DFT results

Within SevenNet-l3i5 (machine-learned potential), Fe2Rh2Ca2As3P (space group C2, #5) is found to have a volume per atom of 17 Å³/atom.